{"formula": "cubic Zr3TiN4", "sg": "Pm-3m, No. 221", "case": "neutral point defect Ti_Zr, periodic cell with 32 atoms", "xc": "r2SCAN", "DOS within ~0.4 eV of EF [states/eV per atom]": 0.387}
{"formula": "monoclinic Pt2Pd2GeSi3", "sg": "Pm, No. 6", "case": "point defect Bi_Si (site 3 of 3), -1.6% biaxial strain in the (001) plane (indexed on the ordered cell), 16.7% Bi doping", "xc": "PBE", "DOS within ~0.4 eV of EF [states/eV per atom]": 0.371}
{"formula": "hexagonal TaMoS2Se2", "sg": "P-6m2, No. 187", "case": "neutral point defect Cu_i, periodic cell with 24 atoms", "xc": "PBE", "DOS within ~0.4 eV of EF [states/eV per atom]": 0.267}
{"formula": "orthorhombic AuCuSn8", "sg": "C222, No. 21", "case": "point defect Sb_Sn (site 2 of 2), x_Sb = 12.5%", "xc": "revPBE", "DOS within ~0.4 eV of EF [states/eV per atom]": 0.419}
{"formula": "CaN2", "sg": "I4/mmm", "case": "B substituting for N, 1 in 16", "xc": "LDA", "DOS within ~0.4 eV of EF [states/eV per atom]": 0.437}
{"formula": "ZrCuSiAs", "sg": "P4/nmm", "xc": "PBEsol", "DOS within ~0.4 eV of EF [states/eV per atom]": 0.192}
{"formula": "cubic TaWMo2", "sg": "Fm-3m, No. 225", "case": "point defect Fe_Mo, 1 of 16 replaced", "xc": "PBEsol", "DOS within ~0.4 eV of EF [states/eV per atom]": 0.528}
{"formula": "trigonal LiTi3S6", "sg": "P-3m1, No. 164", "case": "neutral point defect V_S (site 3 of 3), periodic cell with 40 atoms", "xc": "LDA", "DOS within ~0.4 eV of EF [states/eV per atom]": 0.465}
{"formula": "rhombohedral TlAl", "sg": "R-3m, No. 166", "xc": "PBE", "DOS within ~0.4 eV of EF [states/eV per atom]": 0.474}
{"formula": "TaMoS3Se", "sg": "P3m1", "case": "Sc substituting for Ta, 1 in 4", "xc": "PBE+D3(BJ)", "DOS within ~0.4 eV of EF [states/eV per atom]": 0.276}
{"formula": "Ni2GeSi", "sg": "Pmc21", "case": "Co substituting for Si, 12.5% Co", "xc": "PBE", "DOS within ~0.4 eV of EF [states/eV per atom]": 0.388, "spin polarisation in the vicinity of the Fermi level [%]": -21.00, "M_tot per cell [Bohr magnetons]": 2.014, "highest spin magnetic moment among all atomic sites [Bohr magnetons]": 1.729}
{"formula": "Si2GeC", "sg": "P-4m2", "xc": "LDA", "DOS within ~0.4 eV of EF [states/eV per atom]": 0.163}